Simulation summary

We ran LDA on 4H-ZnS in P63mc and found that its calculated largest energy gap near the Fermi level is 1.950 eV and its calculated energy of the lowest unoccupied state relative to the highest occupied state is 1.950 eV. Experiment gives it a band gap of 3.85 eV (4H).

When a neutral silicon monovacancy (site 1 of 2) in Ge1 Hf1 O8 Si2 in C2 (supercell size: 24 atoms) is calculated with HSE06@PBE, the calculated largest energy gap near the Fermi level is 2.610 eV, the calculated energy of the lowest unoccupied state relative to the highest occupied state is 2.149 eV, the net μ_spin per cell is 4 Bohr magnetons and the maximum atom-resolved spin moment is 0.421 Bohr magnetons.

We ran PW91 on Ti substituting for Al in ScAlCl6 in R-3 (1 in 4) and found that its calculated largest energy gap near the Fermi level is 2.070 eV and its calculated energy of the lowest unoccupied state relative to the highest occupied state is 0.000 eV.

When bismuth replacing sulfur in rock salt CaS (6.25% Bi substitution) is calculated with BLYP, the calculated largest energy gap near the Fermi level is 1.449 eV and the calculated energy of the lowest unoccupied state relative to the highest occupied state is 0.000 eV. As measured, undoped CaS (cubic, Fm-3m) has a band gap of 4.52 eV (single crystal, indirect, optical absorption).